Simulation summary

compound, system, functional, remark, energy barrier for migration in three dimensions [eV]
BN, "Al–vacancy pair moving on the B sublattice, zinc-blende, triply negative", r²SCAN, this method missed its lab check, 3.34